First-principles data

Crystal & Space group & System & Theory & Remark & Calculated bandgap [eV] & measured \\
\hline
Al$_2$O$_3$ & - & film with its surfaces parallel to the (100) planes, approximately 12 Å thick, with Ga on the outermost Al sites & AM05 & - & 3.7 & - \\
rock-salt PbSe & Fm-3m & - & DFT-LDA & doubtful: the gap is so narrow that the bands may be crossed or inverted & 0.0 & band gap 0.26 eV (rocksalt, direct) \\
CsRbSe & P4/nmm & (100) surface, 5.7 Å film & HSE06@PBE & - & 2.3 & - \\
BP & - & (110) film, about 11 Å thick, with As for the outermost P & PBE0@PBE & - & 1.8 & - \\
Sc$_2$InAlGaN$_5$ & Cm, No. 8 & - & PBE0 & - & 3.7 & - \\
Cr$_2$In(101) surface & I4/mmm, No. 139 & 8.6 Å thick layer & r2SCAN+rVV10 & - & 0.0 & - \\
HgZnTe$_2$(11$\bar{2}$0) surface & R3m, No. 160 & 8.8 Å thick layer & HSE & - & 1.9 & - \\
Au3Cd & Pm-3m & (111) surface, 9.7 Å film & MS2 & - & 0.0 & - \\